## Ag2AuIn6 [I4/mmm, #139]
DFT-r2SCAN results
volume per atom: 24 A^3/atom

## SrMg2N2 [P-3m1, #164]
diffusion Monte Carlo on cohesion (with LDA's fixed nodes) results
E_coh (DMC): 3.76 eV/atom

## CaSnCl4 [C2/m, #12]
HSE06+D3 results
ΔE_f: -1.9 eV/atom

## Cs2TiO3 [Cmcm, #63]
DFT-r2SCAN results
calculated density: 4.28 g/cc
ΔE vs. competing phases: 13 meV/atom
cohesion energy: 5.03 eV/atom

## CsPtAg [P63/mmc, #194]
DFT-r2SCAN results
total magnetic moment per atom: 0.0 μB per atom

## PbBeO3 [R-3c, #167]
DFT-r2SCAN results
calculated density: 7.75 g/cc
ΔE vs. competing phases: 97 meV/atom
cohesion energy: 4.70 eV/atom

## K2Ca3Cu2O4(CO3)2 [Cmce, #64]
r2SCAN linear response results
spin-wave bandwidth (linear response): 556 meV
linear-response Curie–Weiss temperature Θ_CW: -322 K
linear-response magnon speed: 158.8 km/s

## LaCd5Sb4 [P-3m1]
DFT-r2SCAN results
total magnetic moment per atom: 0.0 μB per atom

## KLiCdTe2 [I-4m2, #119]
r2SCAN+rVV10 results
ΔE_f: -1.0 eV/atom

## Mn2NiPtSb2 [Amm2, #38]
DFT-r2SCAN results
largest local moment: 3.91 μB
modulus of the electron spin polarization P(E_F): 2 %

## Li2VCl4 [Cmmm, #65]
DFT-r2SCAN results
volume per atom: 19 A^3/atom

## LaRh3Ge2 [P6/mmm, #191]
DFT-r2SCAN results
volume per atom: 18 A^3/atom

## Co2SiO4 [I-42d, #122], double counting: following, kelvin: 600
PBEsol+DMFT at 600 K, paramagnetic results
paramagnetic DMFT band gap: 4.7 eV
largest screened local moment along one axis from paramagnetic DMFT: 2.9 μB
maximum DMFT instantaneous local moment √⟨m_z²⟩: 2.90 μB

## LuAcWO6 [P-6c2, #188]
DFT-r2SCAN results
volume per atom: 15 A^3/atom

## Ba2Ni3Sb4 [C2/c, #15]
DFT-PBE results
calculated density: 6.80 g/cc
ΔE vs. competing phases: 22 meV/atom
cohesion energy: 3.77 eV/atom
N(E_F): 0.61 per eV per atom

## LiNiFeO3 [Pm, #6]
r2SCAN+U results
total magnetic moment per atom: 0.0 μB per atom

## Ti7Rh2B10 [Cmmm]
DFT-PBE results
shear modulus G: 163.9 GPa
modulus of elasticity in tension: 398 GPa

## HfTaVO6 [P42nm, #102]
DFT-PBE results
calculated density: 7.92 g/cc
ΔE vs. competing phases: 41 meV/atom
cohesion energy: 7.15 eV/atom
N(E_F): 0.31 per eV per atom

## K3AgCu2O6 [P-1]
r2SCAN+rVV10 results
calculated density: 4.36 g/cc
cohesion energy: 3.66 eV/atom

## MgNiF5 [C2/c, #15]
r2SCAN+U results
volume per atom: 12 A^3/atom

## CeCoCu [Cmcm]
DFT-r2SCAN results
volume per atom: 16 A^3/atom

## Ni7O8 [C2/m]
r2SCAN+U results
volume per atom: 9 A^3/atom

## YScCl6 [R3, #146]
G0W0 with the Bethe-Salpeter equation (from r2SCAN) results
remark: estimated for the indirect exciton, with the direct one at 5.62 eV
calculated G0W0+BSE optical gap: 5.39 eV

## Pd2V3TeS6 [P-62m]
DFT-r2SCAN results
volume per atom: 17 A^3/atom